DFT results

At the rev-vdW-DF2+U level, tetragonal ZnPbP2 (space group I-42d, no. 122) shows a mean atomic volume of 24 Å³/atom.
According to DFT (r2SCAN), monoclinic MgTa2O6 (space group C2/m, no. 12) has an avg. NN distance at the Ta site (5 neighbors) of 1.960 Å.
According to hybrid DFT (HSE06), monoclinic Sr6S5Se (space group C2/m, no. 12) has a minimum first-shell coordination distance d_min of Se of 3.082 Å and a maximum first-shell bond length around selenium of 3.087 Å.
At the hybrid DFT (HSE06) level, tetragonal AgZn2AlO4 (space group I-42m, no. 121) shows a ΔE_f of -1.7 eV per atom.